Simulation summary

HSE06 run on tetragonal rutile SnO2, (V_O–Sb_Sn) defect complex, lowest-energy configuration for each charge state (remark: the pair may not be bound; its two charges lie on unlike sites or axes; not checked against measurements) finished: Fermi level above E_V at which the stable charge state changes between +3 and +1, for a hydrostatic volume change of -1.5% = 1.632 eV, Fermi level above E_V at which the stable charge state changes between +3 and +1, for a hydrostatic volume change of +1.5% = 1.631 eV, CTL (+3/+1) referenced to the valence band edge, -2% in-plane biaxial strain on (001) = 1.692 eV, CTL (+3/+1) referenced to the valence band edge, +2% in-plane biaxial strain on (001) = 1.584 eV, thermodynamic transition level ε(+3/+1) relative to the valence band maximum, uniaxial stress along [100] giving -1% strain = 1.642 eV, thermodynamic transition level ε(+3/+1) relative to the valence band maximum, uniaxial stress along [100] giving +1% strain = 1.629 eV
HSE06 on r2SCAN geometries run on a-InZnO (In:Zn = 1:2), O atom (bonded to 1 In and 4 Zn; to 1 In and 3 Zn without the defect; 3.31 Å from the defect) at an O vacancy (charge 0; the missing O was bonded to 5 Zn; nearest metals Zn at 1.7 Å, Zn at 1.8 Å, Zn at 2.0 Å, Zn at 2.1 Å and Zn at 2.5 Å) (remark: such values missed their lab check; a learned potential made the glass; it may ionize in a larger cell) finished: oxygen-17 quadrupolar coupling C_Q = 1.59 MHz